[HSE06 hybrid DFT] HfO2/SiO2 on Si(001), O atom (bonded to 1 Si at 1.64 Å and 1 Hf at 1.96 Å with an angle of 128°; 2.0 Å into the amorphous SiO2 from the SiO2/HfO2 interface nearest the channel's upper face) in a stack (remark: one small model of the interface): net charge on O from ground-state IAO population analysis = -0.84 e